First-principles data

Compound  Case  Theory  Remark  Result
zinc-blende SiGe  vacancy–F complex (V$_{\mathrm{Si}}$–F$_{\mathrm{i}}$), ordered compound, not a random alloy, M$_{tot}$(q = 0) = 1 μB, M$_{tot}$(q = -1) = 2 μB  HSE06 + one-dimensional multiphonon theory  the same atoms are lower as another defect; the spin is unsure; from an extrapolated curve; other routes probably dominate; such values missed their lab check badly, and real capture can be far faster  direct NMP hole capture cross section, 150 K, charge state -1 1.9e-24 cm²; direct NMP hole capture cross section, 450 K, charge state -1 1.3e-18 cm²; nonradiative hole capture coefficient at 300 K, direct multiphonon emission, for a centre initially in charge state -1 3e-13 cm³/s; local Arrhenius activation energy of the cross-section for capturing a hole at charge -1, near 300 K 0.31 eV
pristine NiAl(110)  surface Ni atom (bonded to 6 Al and 3 Ni, and to S of the adsorbate; 0.1 Å below the adsorbate-free surface's top heavy atom; one of 2 alike) beside adsorbed atomic S, surface coverage 1.08 nm⁻²  r2SCAN ΔSCF on r2SCAN+rVV10 geometries  its lab check passed, but had no case like this  Ni 2p3/2 core-level binding energy (CLBE, Fermi-level reference, aligned to one measured peak) 852.55 eV; Ni 2p3/2 core-level shift with respect to the substrate line -0.32 eV; initial-state Ni 2p3/2 chemical shift referenced to the substrate signal -0.32 eV; Ni 2p3/2 final-state shift vs. the substrate line 0.00 eV